Computed values

Crystal, Symmetry, Case, observed, Theory, Result
SnGeSb₂Te₅, Cm, -, "SnGeSb2Te5 (trigonal, P-3m1): density 6.46 g/cm³ (X-ray density)", PBEsol, lattice constant a 13.48 Å; lattice constant b 6.101 Å; lattice constant c 9.490 Å; density 6.372 g/cm³; mean distance to the nearest neighbour 2.904 Å; β of the conventional cell 134.2 °
NaBiS₂(11-20) slab, R-3m, 4.1-Å-thick slab, -, PBE+D3(BJ), electron affinity 2.3 eV